Computed values

| Formula | Space group | System | Functional | Remark | Surface formation energy [J/m^2] |
|---|---|---|---|---|---|
| ZrTiN(100) | Pmmn | 9.5 Å thick film | DFT (LDA) | doubtful: it includes the strain energy of another functional's geometry | 2.70 |
| Na2ThAs2(10-11) | P-3m1 | 17.2 Å thick film | DFT-HSE06 | - | 1.38 |
| SrMg2PtSi(100) | I4mm | 8.8 Å thick film | DFT-PBEsol | - | 1.07 |
| MgZnO2(100) | P-4m2 | 14.6 Å thick film | PBEsol+D3(BJ) | doubtful: it includes the strain energy of another functional's geometry | 1.55 |